Simulation summary

Task: estimate the PBE+D3(BJ) result for H₈AsPF₂ (No. 8).
Answer: average distance d_avg from P to the 3 nearest atoms 1.422 Å and average distance d_avg from As to the 3 nearest atoms 1.519 Å